Calculated properties

crystal & symmetry & case & method & remark & result & measured \\
\hline
MnFe2In & Fm-3m & - & LAK & not the ground state & average volume per atom 15.8 Å^3/atom & - \\
Sr2Ni3P4 & #115 & - & PET-OMat-S (machine-learned potential) & - & lowest q = 0 optical phonon frequency ν_opt (minus sign if imaginary) 99.76 cm-1 & - \\
ordered Cd0.5Mg0.5S0.25Se0.75 & #156 & - & HSE06 & - & theoretical band gap E_g 2.25 eV & - \\
In6N3PAs2 & #157 & - & HSE06 & - & theoretical band gap E_g 0.00 eV & - \\
WC & #225 & cell parameters taken from TiC & HSE06 & - & electronic DOS in a window of about ±0.2 eV centered on the Fermi energy 0.449 states/eV per atom & - \\
monoclinic Ga2S3 & Cc & +2.4% biaxial strain in the (001) plane & DD-RSH-CAM & - & theoretical minimum direct energy gap 3.545 eV & unstrained Ga2S3 (Cc): band gap 3.2 eV \\
CaF2-type CoSi2 & - & uniaxial [111] strain of -2% & r²SCAN & - & resistivity ρ at 300 K 8.9 μΩ·cm & unstrained CoSi2 (Fm-3m): resistivity 15 μΩ cm (single crystal, 298 K, high residual resistivity from defects) \\
NbMo4Pt2Rh & #115 & - & HISS & - & electronic DOS in a window of about ±0.2 eV centered on the Fermi energy 0.286 states/eV per atom & - \\